HSE06 on r²SCAN geometries gives an O atom (bonded to 1 Ga and 3 Zn; 3.93 Å from the defect) at interstitial H (charge -1; as a hydroxyl; nearest metals Zn at 2.4 Å, Zn at 2.5 Å, Ga at 2.6 Å, Zn at 2.7 Å and Ga at 3.2 Å) in amorphous Ga-Zn oxide (Ga:Zn = 1:2) (remark: such values missed their lab check; a learned potential made the glass; the structure isn't a minimum in HSE06; metals trap two of the electrons, and in HSE06 such forms are almost never as stable as charge +1; includes a lasting rearrangement of the glass) a ¹⁷O quadrupolar coupling constant C_Q of -2.97 MHz. r2SCAN meta-GGA gives an O atom (bonded to 2 In and 1 Zn; 3.22 Å from the defect) at an O vacancy (charge +2; the missing O was bonded to 2 Ga and 2 Zn; nearest metals Ga at 2.1 Å, Zn at 2.2 Å, Zn at 2.5 Å, Ga at 2.6 Å and Ga at 3.4 Å) in amorphous oxide with a metal composition of In:Ga:Zn = 1:2:1 (remark: such values missed their lab check; a learned potential made the glass) a ¹⁷O quadrupolar coupling constant C_Q of 5.11 MHz and an asymmetry parameter of the nuclear quadrupole interaction of 0.35. LAK on r²SCAN geometries gives an O atom (bonded to 1 In and 2 Ga; 2.74 Å from the defect) at an O vacancy with one H 2.4 Å away (charge -1; as H on metal; the missing O was bonded to 1 Ga and 2 Zn; the metals nearest to the vacant site are Zn at 1.5 Å, Ga at 1.6 Å, Zn at 1.6 Å, Zn at 3.5 Å and Ga at 3.6 Å) in amorphous InGaZnO4 of low density (5.24 g/cm³) (remark: such values missed their lab check; a learned potential made the glass; metals trap two of the electrons, and in HSE06 such forms are almost never as stable as charge +1) a ¹⁷O quadrupolar coupling constant C_Q of 5.26 MHz. r2SCAN meta-GGA gives an O atom (bonded to 1 In and 3 Zn; 2.66 Å from the defect) at an O vacancy with one H 2.6 Å away (charge +1; as H on metal; the missing O was bonded to 1 In and 3 Zn; the metals nearest to the vacant site are Zn at 2.4 Å, Zn at 2.6 Å, Zn at 2.7 Å, In at 2.9 Å and Zn at 3.1 Å) in amorphous indium-zinc oxide (1:5 In:Zn) (remark: such values missed their lab check; a learned potential made the glass; includes a lasting rearrangement of the glass) a ¹⁷O quadrupolar coupling constant C_Q of 1.69 MHz and an asymmetry parameter of the nuclear quadrupole interaction of 0.36. r²SCAN with semicore states gives an O atom (bonded to 2 In and 2 Zn at 1.95 to 2.61 Å) in amorphous indium-zinc oxide (1:2 In:Zn) (pristine structure from quench run 6) (remark: such values missed their lab check; a learned potential made the glass) a ¹⁷O quadrupolar coupling constant C_Q of 1.66 MHz. LAK on r²SCAN geometries gives an O atom (bonded to 2 In and 2 Ga; 3.54 Å from the defect) at an O vacancy with one H 2.7 Å away (charge -1; as H on metal; the missing O was bonded to 1 In and 2 Ga; the metals nearest to the vacant site are Ga at 0.8 Å, In at 2.3 Å, Ga at 2.8 Å, Ga at 3.2 Å and Ga at 3.5 Å) in amorphous indium-gallium oxide (1:2 In:Ga) (remark: such values missed their lab check; a learned potential made the glass; metals trap two of the electrons, and in HSE06 such forms are almost never as stable as charge +1) a ¹⁷O quadrupolar coupling constant C_Q of -2.13 MHz. LAK on r²SCAN geometries gives an O atom (bonded to 1 In and 3 Zn; 2.94 Å from the defect) at two interstitial H from a split H2 (charge 0; as one H on metal and a hydroxyl; the metals nearest to either H are Zn at 1.7 Å, Zn at 1.8 Å, Zn at 2.2 Å, In at 2.6 Å and In at 2.8 Å) in amorphous oxide with a metal composition of In:Ga:Zn = 2:1:3 (remark: such values missed their lab check; a learned potential made the glass) a ¹⁷O quadrupolar coupling constant C_Q of -1.36 MHz. HSE06 on r²SCAN geometries gives an O atom (bonded to 1 In and 2 Ga; 3.60 Å from the defect) at an O vacancy (charge +2; the missing O was bonded to 3 Ga; nearest metals Ga at 1.8 Å, Ga at 2.0 Å, Ga at 2.3 Å, Ga at 2.5 Å and Ga at 3.2 Å) in amorphous indium-gallium oxide (1:5 In:Ga) (remark: such values missed their lab check; a learned potential made the glass; includes a lasting rearrangement of the glass) a ¹⁷O quadrupolar coupling constant C_Q of 6.56 MHz. HSE06 on r²SCAN geometries predicts that an O atom (bonded to 3 Ga; 3.54 Å from the defect) at an O vacancy holding two H (charge 0; as two H on metals; the missing O was bonded to 3 Ga; nearest metals Ga at 1.7 Å, Ga at 1.9 Å, Ga at 2.3 Å, Ga at 3.3 Å and Ga at 3.4 Å) in amorphous gallium-zinc oxide (5:1 Ga:Zn) (remark: such values missed their lab check; a learned potential made the glass) has a ¹⁷O quadrupolar coupling constant C_Q of 4.67 MHz. LAK on r²SCAN geometries predicts that an O atom (bonded to 2 Ga and 1 Zn at 1.84 to 2.02 Å) in amorphous gallium-zinc oxide (1:1 Ga:Zn) (pristine structure from quench run 5) (remark: such values missed their lab check; a learned potential made the glass) has a ¹⁷O quadrupolar coupling constant C_Q of 5.07 MHz. r²SCAN with semicore states gives an O atom (bonded to 4 In at 2.15 to 2.34 Å) in amorphous indium-zinc oxide (5:1 In:Zn) (pristine structure from quench run 4) (remark: such values missed their lab check; a learned potential made the glass) a ¹⁷O quadrupolar coupling constant C_Q of 1.90 MHz. r2SCAN meta-GGA gives an O atom (bonded to 1 Ga and 3 Zn; to 1 Ga and 2 Zn without the defect; 3.10 Å from the defect) at an O vacancy (charge 0; the missing O was bonded to 4 Zn; nearest metals Zn at 1.3 Å, Zn at 1.7 Å, Zn at 1.8 Å, Zn at 2.9 Å and Zn at 3.5 Å) in amorphous gallium-zinc oxide (1:5 Ga:Zn) (remark: such values missed their lab check; a learned potential made the glass; the sign means little, as η is near 1) a ¹⁷O quadrupolar coupling constant C_Q of -2.98 MHz and an asymmetry parameter of the nuclear quadrupole interaction of 0.97. HSE06 on r²SCAN geometries gives an O atom (bonded to 1 In, 1 Ga and 2 Zn; 3.10 Å from the defect) at an O vacancy (charge +2; the missing O was bonded to 1 In, 2 Ga and 1 Zn; nearest metals Ga at 2.1 Å, Ga at 2.3 Å, In at 2.7 Å, Ga at 3.0 Å and Zn at 3.0 Å) in amorphous oxide with a metal composition of In:Ga:Zn = 2:1:1 (remark: such values missed their lab check; a learned potential made the glass; includes a lasting rearrangement of the glass) a ¹⁷O quadrupolar coupling constant C_Q of -3.20 MHz. r²SCAN with semicore states gives an O atom (bonded to 3 In and 1 Zn at 1.99 to 2.22 Å) in amorphous indium-zinc oxide (1:1 In:Zn) (pristine structure from quench run 7) (remark: such values missed their lab check; a learned potential made the glass) a ¹⁷O quadrupolar coupling constant C_Q of -2.06 MHz. LAK on r²SCAN geometries gives an O atom (bonded to 2 Ga and 1 Zn; 3.40 Å from the defect) at interstitial H (charge +1; as a hydroxyl; nearest metals Ga at 2.4 Å, Ga at 2.5 Å, Zn at 2.5 Å, Ga at 2.6 Å and Ga at 3.4 Å) in amorphous gallium-zinc oxide (2:1 Ga:Zn) (remark: such values missed their lab check; a learned potential made the glass; includes a lasting rearrangement of the glass) a ¹⁷O quadrupolar coupling constant C_Q of 4.61 MHz. LAK on r²SCAN geometries predicts that an O atom (bonded to 1 In, 1 Ga and 2 Zn; to 1 In, 1 Ga and 1 Zn without the defect; 2.86 Å from the defect) at interstitial H (charge -1; as H on metal; nearest metals In at 1.8 Å, In at 2.1 Å, Zn at 2.2 Å, Zn at 2.4 Å and Zn at 3.2 Å) in amorphous oxide with a metal composition of In:Ga:Zn = 1:1:4 (remark: such values missed their lab check; a learned potential made the glass; usually not the lowest form at this charge; the sign means little, as η is near 1) has a ¹⁷O quadrupolar coupling constant C_Q of -3.18 MHz. r2SCAN meta-GGA gives an O atom (bonded to 3 In; 3.25 Å from the defect) at an O vacancy with one H 2.9 Å away (charge -1; as H on metal; the missing O was bonded to 2 Ga and 1 Zn; the metals nearest to the vacant site are In at 2.1 Å, In at 2.1 Å, Zn at 2.2 Å, Zn at 3.3 Å and Ga at 3.4 Å) in amorphous oxide with a metal composition of In:Ga:Zn = 2:1:2 (remark: such values missed their lab check; a learned potential made the glass; it may ionize in a larger cell; metals trap two of the electrons, and in HSE06 such forms are almost never as stable as charge +1; includes a lasting rearrangement of the glass) a ¹⁷O quadrupolar coupling constant C_Q of 3.72 MHz and an asymmetry parameter of the nuclear quadrupole interaction of 0.24. HSE06 on r²SCAN geometries predicts that an O atom (bonded to 4 In; 2.80 Å from the defect) at an O vacancy with one H 2.7 Å away (charge -1; as H on metal; the missing O was bonded to 3 In and 1 Zn; the metals nearest to the vacant site are In at 1.5 Å, In at 2.1 Å, Zn at 2.2 Å, In at 2.4 Å and In at 3.7 Å) in amorphous indium-zinc oxide (2:1 In:Zn) (remark: such values missed their lab check; a learned potential made the glass; it may ionize in a larger cell; metals trap two of the electrons, and in HSE06 such forms are almost never as stable as charge +1) has a ¹⁷O quadrupolar coupling constant C_Q of 3.05 MHz. r2SCAN meta-GGA gives an O atom (bonded to 1 In and 2 Ga; 2.91 Å from the defect) at an O vacancy holding one H (charge +1; as H on metal; the missing O was bonded to 1 In, 2 Ga and 1 Zn; nearest metals Ga at 1.8 Å, In at 2.3 Å, Ga at 2.8 Å, Zn at 2.9 Å and Zn at 3.2 Å) in amorphous oxide with a metal composition of In:Ga:Zn = 1:4:1 (remark: such values missed their lab check; a learned potential made the glass) a ¹⁷O quadrupolar coupling constant C_Q of 5.90 MHz and an asymmetry parameter of the nuclear quadrupole interaction of 0.89. r2SCAN meta-GGA gives an O atom (bonded to 3 Ga; 2.86 Å from the defect) at an O vacancy (charge 0; the missing O was bonded to 3 Ga; nearest metals Ga at 1.4 Å, Ga at 1.5 Å, Ga at 2.8 Å, Ga at 3.2 Å and Ga at 3.3 Å) in amorphous Ga2O3 (remark: such values missed their lab check; a learned potential made the glass) a ¹⁷O quadrupolar coupling constant C_Q of 4.88 MHz and an asymmetry parameter of the nuclear quadrupole interaction of 0.18. LAK on r²SCAN geometries predicts that an O atom (bonded to 3 In at 2.04 to 2.11 Å) in amorphous oxide with a metal composition of In:Ga:Zn = 10:1:1 (pristine structure from quench run 6) (remark: such values missed their lab check; a learned potential made the glass) has a ¹⁷O quadrupolar coupling constant C_Q of 5.16 MHz. LAK on r²SCAN geometries gives an O atom (bonded to 1 In and 2 Ga; 3.98 Å from the defect) at interstitial H (charge -1; as H on metal; nearest metals In at 1.7 Å, Ga at 2.4 Å, Ga at 2.9 Å, In at 2.9 Å and In at 3.2 Å) in amorphous In-Ga-Zn oxide (In:Ga:Zn = 3:1:1) (remark: such values missed their lab check; a learned potential made the glass; usually not the lowest form at this charge) a ¹⁷O quadrupolar coupling constant C_Q of 4.83 MHz. LAK on r²SCAN geometries gives an O atom (bonded to 2 Ga and 1 Zn at 1.87 to 1.97 Å) in amorphous oxide with a metal composition of In:Ga:Zn = 1:3:6 (pristine structure from quench run 7) (remark: such values missed their lab check; a learned potential made the glass; the sign means little, as η is near 1) a ¹⁷O quadrupolar coupling constant C_Q of 3.68 MHz. LAK on r²SCAN geometries gives an O atom (bonded to 2 In and 1 Zn; 3.72 Å from the defect) at interstitial H (charge -1; as a hydroxyl; nearest metals In at 2.5 Å, In at 2.6 Å, Zn at 2.6 Å, Zn at 2.7 Å and Zn at 2.7 Å) in amorphous In-Ga-Zn oxide (In:Ga:Zn = 3:1:2) (remark: such values missed their lab check; a learned potential made the glass; metals trap two of the electrons, and in HSE06 such forms are almost never as stable as charge +1; includes a lasting rearrangement of the glass) a ¹⁷O quadrupolar coupling constant C_Q of 4.95 MHz. LAK on r²SCAN geometries gives an O atom (bonded to 3 In and 1 Ga; 2.86 Å from the defect) at an O vacancy holding two H (charge 0; as two H on metals; the missing O was bonded to 2 In and 1 Ga; nearest metals Ga at 1.7 Å, In at 2.2 Å, In at 2.2 Å, In at 3.6 Å and Ga at 3.7 Å) in amorphous indium-gallium oxide (1:1 In:Ga) (remark: such values missed their lab check; a learned potential made the glass) a ¹⁷O quadrupolar coupling constant C_Q of 1.40 MHz. HSE06 on r²SCAN geometries gives an O atom (bonded to 2 In and 1 Ga; 2.92 Å from the defect) at an O vacancy with one H 3.6 Å away (charge -1; as H on metal; the missing O was bonded to 3 In and 1 Ga; the metals nearest to the vacant site are Ga at 1.3 Å, In at 1.7 Å, In at 2.6 Å, In at 2.6 Å and In at 3.7 Å) in amorphous indium-gallium oxide (3:1 In:Ga) (remark: such values missed their lab check; a learned potential made the glass; metals trap two of the electrons, and in HSE06 such forms are almost never as stable as charge +1) a ¹⁷O quadrupolar coupling constant C_Q of 4.48 MHz. HSE06 on r²SCAN geometries gives an O atom (bonded to 1 In and 3 Zn; 2.61 Å from the defect) at an O vacancy holding two H (charge 0; as two H on metals; the missing O was bonded to 1 In and 2 Zn; nearest metals Zn at 1.9 Å, In at 2.1 Å, Zn at 2.1 Å, Zn at 2.8 Å and Zn at 3.0 Å) in amorphous oxide with a metal composition of In:Ga:Zn = 5:1:6 (remark: such values missed their lab check; a learned potential made the glass; includes a lasting rearrangement of the glass) a ¹⁷O quadrupolar coupling constant C_Q of -1.95 MHz. r²SCAN with semicore states predicts that an O atom (bonded to 3 In and 1 Ga at 1.89 to 2.33 Å) in amorphous indium-gallium oxide (2:1 In:Ga) (pristine structure from quench run 4) (remark: such values missed their lab check; a learned potential made the glass) has a ¹⁷O quadrupolar coupling constant C_Q of 3.14 MHz. LAK on r²SCAN geometries gives an O atom (bonded to 4 In at 2.01 to 2.55 Å) in amorphous oxide with a metal composition of In:Ga:Zn = 4:1:1 (pristine structure from quench run 7) (remark: such values missed their lab check; a learned potential made the glass) a ¹⁷O quadrupolar coupling constant C_Q of 3.43 MHz. r2SCAN meta-GGA gives an O atom (bonded to 3 In and 1 Zn; 2.89 Å from the defect) at an O vacancy (charge +2; the missing O was bonded to 2 In and 2 Zn; nearest metals In at 2.1 Å, Zn at 2.2 Å, In at 2.6 Å, Zn at 2.8 Å and In at 3.4 Å) in amorphous oxide with a metal composition of In:Ga:Zn = 5:1:3 (remark: such values missed their lab check; a learned potential made the glass) a ¹⁷O quadrupolar coupling constant C_Q of -2.77 MHz and an asymmetry parameter of the nuclear quadrupole interaction of 0.46. r2SCAN meta-GGA predicts that an O atom (bonded to 2 In and 2 Ga; 3.35 Å from the defect) at an O vacancy (charge +2; the missing O was bonded to 1 In, 1 Ga and 2 Zn; nearest metals In at 2.2 Å, Zn at 2.3 Å, Ga at 2.5 Å, Zn at 2.6 Å and In at 3.6 Å) in amorphous oxide with a metal composition of In:Ga:Zn = 3:2:1 (remark: such values missed their lab check; a learned potential made the glass; includes a lasting rearrangement of the glass) has a ¹⁷O quadrupolar coupling constant C_Q of 3.06 MHz and an asymmetry parameter of the nuclear quadrupole interaction of 0.66.